Simulation summary

With HSE06 on r2SCAN geometries, we obtain for a Zn atom (neighbours O at 1.90, 1.94, 2.01 and 2.04 Å; nearest metal In at 3.08 Å; 3.99 Å from the defect) at an O vacancy holding one H (charge 0; as H on metal; the missing O was bonded to 3 In; nearest metals In at 2.3 Å, In at 2.3 Å, In at 3.0 Å, Zn at 3.2 Å and Ga at 3.2 Å) in low-density non-crystalline InGaZnO₄ (mass density 4.75 g/cm³) (remark: not checked against measurements; a learned potential made the glass; the isotropic part lacks core polarization; this form is never the stable one in HSE06) a ⁶⁷Zn isotropic hf coupling of 3.2 MHz, a zinc-67 principal hyperfine parameter A of smallest magnitude of 2.5 MHz, a ⁶⁷Zn hyperfine tensor eigenvalue of second-largest magnitude of 2.9 MHz and a zinc-67 principal hyperfine parameter A of largest magnitude of 4.2 MHz.
With r²SCAN, we obtain for a Zn atom (neighbours O at 1.94, 2.01, 2.08 and 2.10 Å; nearest metal Zn at 2.89 Å; 5.36 Å from the defect) at an O vacancy holding one H (charge 0; as H on metal; the missing O was bonded to 3 In; nearest metals In at 2.1 Å, In at 2.2 Å, In at 2.8 Å, In at 3.5 Å and Zn at 3.6 Å) in a-InZnO (In:Zn = 1:5) (remark: not checked against measurements; a learned potential made the glass; it may ionize in a larger cell; the isotropic part lacks core polarization; this form is never the stable one in HSE06) a ⁶⁷Zn isotropic hf coupling of 13.5 MHz, a zinc-67 principal hyperfine parameter A of smallest magnitude of 12.7 MHz, a ⁶⁷Zn hyperfine tensor eigenvalue of second-largest magnitude of 13.4 MHz and a zinc-67 principal hyperfine parameter A of largest magnitude of 14.5 MHz.
With r²SCAN, we obtain for a Zn atom (neighbours O at 1.91, 1.93 and 2.00 Å; nearest metal Zn at 2.78 Å; 2.27 Å from the defect) at an O vacancy holding one H (charge 0; as H on metal; the missing O was bonded to 1 In and 2 Zn; nearest metals Zn at 1.6 Å, In at 2.1 Å, Zn at 2.3 Å, In at 2.9 Å and Zn at 3.4 Å) in amorphous In-Zn oxide (In:Zn = 1:1) (remark: not checked against measurements; a learned potential made the glass; the isotropic part lacks core polarization; this form is never the stable one in HSE06) a ⁶⁷Zn isotropic hf coupling of 102 MHz, a zinc-67 principal hyperfine parameter A of smallest magnitude of 93.0 MHz, a ⁶⁷Zn hyperfine tensor eigenvalue of second-largest magnitude of 97.0 MHz and a zinc-67 principal hyperfine parameter A of largest magnitude of 117 MHz.
Calculations on a Zn atom (neighbours O at 1.92, 1.92 and 1.94 Å; H at 1.80 Å; nearest metal Ga at 2.80 Å; 1.8 Å from the defect) at an O vacancy holding one H (charge 0; as H on metal; the missing O was bonded to 1 Ga and 2 Zn; nearest metals Ga at 1.6 Å, Zn at 1.9 Å, Zn at 1.9 Å, Zn at 2.9 Å and Ga at 3.2 Å) in a-GaZnO (Ga:Zn = 1:5) with HSE06 on r2SCAN geometries (remark: not checked against measurements; a learned potential made the glass; it may ionize in a larger cell; the isotropic part lacks core polarization; this form is never the stable one in HSE06) yield a ⁶⁷Zn isotropic hf coupling of 46.9 MHz, a zinc-67 principal hyperfine parameter A of smallest magnitude of 42.2 MHz, a ⁶⁷Zn hyperfine tensor eigenvalue of second-largest magnitude of 42.7 MHz and a zinc-67 principal hyperfine parameter A of largest magnitude of 56.0 MHz.
With LAK on r2SCAN geometries, we obtain for a Zn atom (neighbours O at 1.92, 1.99 and 2.04 Å; nearest metal Ga at 2.54 Å; 1.7 Å from the defect) at an O vacancy with one H 2.5 Å away (charge 0; as H on metal; the missing O was bonded to 1 Ga and 2 Zn; the metals nearest to the vacant site are Ga at 1.6 Å, Zn at 1.7 Å, Zn at 2.3 Å, Ga at 3.2 Å and Ga at 3.4 Å) in amorphous Ga-Zn oxide (Ga:Zn = 1:1) (remark: not checked against measurements; a learned potential made the glass; the isotropic part lacks core polarization; this form is never the stable one in HSE06) a ⁶⁷Zn isotropic hf coupling of 361 MHz, a zinc-67 principal hyperfine parameter A of smallest magnitude of 346 MHz, a ⁶⁷Zn hyperfine tensor eigenvalue of second-largest magnitude of 349 MHz and a zinc-67 principal hyperfine parameter A of largest magnitude of 387 MHz.